Computed values

At the DFT (PBEsol) level, LiBe2SiGe in P4/nmm (remark: doubtful) shows a density of states within about 0.2 eV of the Fermi level of 0.203 states/eV per atom.

At the r2SCAN+D3(BJ) level, AlB7N8 in P-6m2 (P = 1 GPa) shows a lattice constant a of 2.599 Å, a lattice constant c of 26.11 Å, a density of 2.334 g/cm³, a mean distance to the nearest neighbour of 1.501 Å, a shortest distance from Al to its first shell of neighbours of 1.501 Å and a longest distance from Al to its first shell of neighbours of 1.501 Å.

According to GFN1-xTB (tight binding), ordered Sn0.25Si0.75C in P-43m ((111) biaxial strain, ε = +0.5%) has a calculated band gap of 2.08 eV.

According to rigid-ion Morse (force field), Sr4ZrO6 in R-3c (remark: without LO-TO splitting) has a highest zone-center phonon of 738 cm-1.